Computed values

Q: What does PBEsol give for Pb<sub>2</sub>FeBiO<sub>6</sub> (space group No. 12) (remark: not the ground state)?
A: The D(E) averaged from about 0.2 eV below to about 0.2 eV above E<sub>F</sub> is 0.140 states/eV per atom, the spin polarisation near the Fermi level is -12.52 % and the max. atomic spin moment m<sub>s</sub> is 2.164 μB.

Task: estimate the r2SCAN result for the WSTe (001) surface (space group No. 216) (5.1 Å film).
Answer: D(E) averaged from about 0.2 eV below to about 0.2 eV above E<sub>F</sub> 0.497 states/eV per atom

Task: estimate the mBEEF result for a (10-10) film of CaZnPb (about 12 Å thick).
Answer: D(E) averaged from about 0.2 eV below to about 0.2 eV above E<sub>F</sub> 0.423 states/eV per atom

Task: estimate the PBEsol result for the (11-20) surface of Co3Ni (space group R-3m) (3.7 Å film).
Answer: D(E) averaged from about 0.2 eV below to about 0.2 eV above E<sub>F</sub> 1.491 states/eV per atom, spin polarisation near the Fermi level -77.25 % and max. atomic spin moment m<sub>s</sub> 1.929 μB

Task: estimate the LDA result for a (100) film of FeIr<sub>2</sub>Rh (about 8 Å thick ({110} on the underlying tetragonal axes)).
Answer: D(E) averaged from about 0.2 eV below to about 0.2 eV above E<sub>F</sub> 1.287 states/eV per atom, spin polarisation near the Fermi level -1.89 % and max. atomic spin moment m<sub>s</sub> 2.916 μB

Q: What does PBEsol give for LaYIrGa (space group No. 38)?
A: The D(E) averaged from about 0.2 eV below to about 0.2 eV above E<sub>F</sub> is 0.832 states/eV per atom, the average v<sub>F</sub> is 3.146 10⁵ m/s, the Voigt–Reuss–Hill shear modulus is 22.17 GPa, the VRH-averaged elastic modulus E is 61.10 GPa, the ν<sub>H</sub> is 0.378 and the v<sub>L</sub> (polycrystal) is 3.604 km s⁻¹.

Task: estimate the r²SCAN+D3(BJ) result for Sr<sub>3</sub>Ca<sub>4</sub>Zn (space group No. 123).
Answer: D(E) averaged from about 0.2 eV below to about 0.2 eV above E<sub>F</sub> 1.146 states/eV per atom

Task: estimate the r2SCAN result for the Sc<sub>4</sub>HfNi<sub>5</sub> (101) surface (space group No. 123) (9.2 Å film).
Answer: D(E) averaged from about 0.2 eV below to about 0.2 eV above E<sub>F</sub> 0.678 states/eV per atom